DFT results

Calculations on niobium arsenide in I41md with r²SCAN+DMFT at 600 K with a fixed double counting yield a magnetic ions' share of the states at the poorer edge of the gap by DMFT, taken as 0 if there is no gap or a wide band sets it of 0.00 %.

Calculations on LiNbO3-type lithium tantalate with DFT (r2SCAN) yield an electronic permittivity by r2SCAN of 4.62. In experiments on it, the electronic permittivity is 4.5 (single crystal, in the basal plane, 300 K, infrared reflectivity fit).

With r²SCAN+rVV10, we obtain for CaInP in P4/nmm a formation energy of -0.88 eV per atom.

Calculations on Mg3Se2S in P-3m1 with hybrid DFT (HSE06) yield a theoretical band gap of 2.79 eV.

With DFT (r2SCAN), we obtain for tetragonal scheelite bismuth vanadate a shear modulus of 46 GPa and a Young's modulus of 125 GPa.

Calculations on Mn3Nb6O11 in P-3m1 with DFT (r2SCAN) yield a bulk modulus of 196 GPa.

With r²SCAN+U, we obtain for Fe9Ti3O16 in P-1 a volume of 11.1 Å³ per atom.

With DFT (r2SCAN), we obtain for D03-ordered triiron aluminide a volume of 12.1 Å³ per atom.

With DFT (r2SCAN), we obtain for AgRh2S4 in Fd-3m a formation energy of -0.49 eV per atom.

Calculations on Ba2O(SO4) in C2/m with hybrid DFT (HSE06) yield a theoretical band gap of 4.95 eV.

Calculations on the Fe4Ni5 (107) surface in I4/mmm with DFT (r2SCAN) yield a work function of 4.76 eV.

With DFT (r2SCAN), we obtain for Sr3Ni7N4 in Immm a magnetic moment of 0.00 μB per atom.

Calculations on α-NaFeO2-type potassium bismuth sulfide with DFT (r2SCAN) yield a bulk modulus of 43 GPa.

With DFT (r2SCAN), we obtain for the titanium monoselenide (11-20) surface in P-6m2 a surface energy of 1.27 J/m².

Calculations on AgCdGaTe3 in I-42d with r²SCAN+rVV10 yield a formation energy of -0.36 eV per atom.

Calculations on Sr3SbBO3 in P63/mmc with diffusion Monte Carlo on cohesion (with LDA's fixed nodes, against r²SCAN) yield a correction by diffusion Monte Carlo to the cohesive energy of -0.10 eV per atom.

With G0W0 with the Wannier-Mott model (from r²SCAN), we obtain for AgMg2GaS4 in I-42m (remark: estimated for the indirect exciton, with the direct one at 3.69 eV, and with the binding by the Wannier-Mott model) a theoretical optical gap by G0W0 and the Bethe-Salpeter equation of 3.60 eV.

Calculations on Ca4MnO5 in C2/m with r²SCAN+U yield a formation energy of -3.01 eV per atom.

With DFT (r2SCAN), we obtain for cubic antiperovskite Mg3AsN a formation energy of -0.89 eV per atom.

Calculations on phosphorus pentafluoride in P63/mmc with rev-vdW-DF2 yield a formation energy of -2.62 eV per atom.

Calculations on Fe4Ni in Fmmm with DFT (r2SCAN) yield a shear modulus of 55 GPa and a Young's modulus of 149 GPa.

With DFT (r2SCAN), we obtain for CuPt-type PdAg a bulk modulus of 143 GPa.

Calculations on Mn2Fe5 in P-1 with DFT (r2SCAN) yield a shear modulus of 60 GPa and a Young's modulus of 154 GPa.

Calculations on ordered ZnTe0.2Se0.8 in I-4m2 with DFT (r2SCAN) yield a bulk modulus of 62 GPa.

With DFT (r2SCAN), we obtain for rock-salt scandium nitride a density of 4.30 g/cm³, an energy above competing phases of -280 meV/atom and a cohesive energy of 6.59 eV/atom. As measured, it has a density of 4.21 g/cm³ (cubic, theoretical density) and a cohesive energy of 6.7 eV per atom (rock-salt).

Calculations on Te2Se in P63mc with vdW-DF-cx yield a magnetic moment of 0.00 μB per atom.

Calculations on CuCd2AlTe4 in I-42m with AFQMC on cohesion (with the RPA's size correction) yield a cohesive energy by AFQMC of 2.87 eV per atom and a share of the cohesive energy that comes from correlation of 46 %.

With DFT (r2SCAN), we obtain for the TiV5 (120) surface in P-1 a work function of 4.22 eV.

With G0W0@r²SCAN, with r²SCAN's spin-orbit correction, we obtain for cadmium tin phosphide chalcopyrite (light: sun, lifetime: 1, gap: G0W0, bands: semilocal) a theoretical band gap in the cell of 1.13 eV. In experiments on it, the band gap is 1.17 eV (chalcopyrite).

Calculations on thorium(IV) nitride in R-3m with r²SCANh yield a theoretical least direct gap of 2.83 eV, a density of 10.53 g/cm³ and an energy above competing phases of -278 meV/atom. In experiments on Th3N4 (R-3m), the density is 10.54 g/cm³ (Al4C3 type, 298 K, X-ray density, X-ray powder diffraction).

With DFT (r2SCAN), we obtain for La12Co6Tl in Im-3 a formation energy of -0.07 eV per atom.

With DFT (r2SCAN), we obtain for ZrCrAs in P-62m a formation energy of -0.75 eV per atom.